PET-OMat-S (machine-learned potential) gives Hf5Au3 (P4/mmm) an incompressibility of 129 GPa.

GGA-PBEsol gives Ti2CrN3 (I4/mmm) an incompressibility of 289 GPa.

MACE-MPA-0+D3(BJ) (machine-learned potential) predicts that SrCa2Al4O9 (R32) has an incompressibility of 162 GPa.

GGA-PBEsol gives Pd2AlSi (P2_1/c) an incompressibility of 157 GPa.

SOGGA gives Fe2NiZnN (P4/mmm) an incompressibility of 203 GPa.

PET-OMat-S (machine-learned potential) gives Cd5SnS5Se (Pm) an incompressibility of 60 GPa.

PET-OMat-S (machine-learned potential) predicts that Rb3CsAg2Bi2 (Pm) has an incompressibility of 12 GPa.

CHGNet 0.3.0 (machine-learned potential) gives Li2Nb2SeTe3 (P3m1) (P = 4 GPa) an incompressibility of 59 GPa.